Task: estimate the DFT (PBE) result for Mn6IrPd (space group P-6m2, #187) (remark: doubtful).
Answer: volumetric mass density 11.03 g cm⁻³, average nearest-neighbour interatomic distance 2.437 angstrom, a 5.200 angstrom, c 4.039 angstrom and ⟨d⟩ from the Pd site to its 12 NNs 2.598 angstrom

Task: estimate the WC result for CoAl (space group P2/m, #10).
Answer: electronic DOS in a window of about ±0.2 eV centered on the Fermi energy 0.690 states/eV per atom, spin polarization ratio near the Fermi energy -19.39 % and maximum site-projected spin moment 0.720 μ_B

Task: estimate the SevenNet-0 (machine-learned potential) result for CaNi4PbSi2 (space group P-6m2) (remark: without LO-TO splitting).
Answer: highest phonon wavenumber at q = 0 (without LO–TO splitting) 360 1/cm

Task: estimate the DFT (PBE) result for In2O3 (space group Pbcn) (+6.75% shear strain between [010] and [100]) (remark: doubtful).
Answer: hole effective mass m_h* harmonically averaged over directions 2.765 m₀

Task: estimate the PBEsol+SOC result for B1 InSe.
Answer: electronic DOS in a window of about ±0.2 eV centered on the Fermi energy 0.520 states/eV per atom and Fermi velocity averaged over the Fermi surface 8.117 10⁵ m/s

Q: What does DFT (PBE) give for Hg2CuTi-type Ti2CoSi (+2% equibiaxial strain in (001), other strain components zero)?
A: The average nearest-neighbour interatomic distance is 2.642 angstrom, the shortest Co nearest-neighbour distance is 2.642 angstrom and the maximum first-shell bond length around cobalt is 2.642 angstrom.

Task: estimate the LAK result for TaW5N6 (space group P-6m2).
Answer: electronic DOS in a window of about ±0.4 eV centered on the Fermi energy 0.464 states/eV per atom

Task: estimate the r²SCAN+D3(BJ) result for alpha-Bi2SeO5 (-4.5% (100) biaxial strain).
Answer: maximum first-shell bond length around oxygen 2.429 angstrom and strain perpendicular to the (100) plane 4.381 %